the rubidium manganese arsenide RbMnAs (P4/nmm) was studied in r²SCAN+rVV10, where its mean on site force constant (Rb) equals 38 N/m, its mean on site force constant (Mn) equals 92 N/m and its mean on site force constant (As) equals 103 N/m.